| compound | symmetry | method | G_Hill [GPa] | Young's modulus (Voigt–Reuss–Hill average) [GPa] | polycrystalline Poisson's ratio ν (Hill average) |
|---|---|---|---|---|---|
| monoclinic MoSeTe | Pm | PET-OMAD-S+D3(BJ) (machine-learned potential) | 39.28 | 98.84 | 0.258 |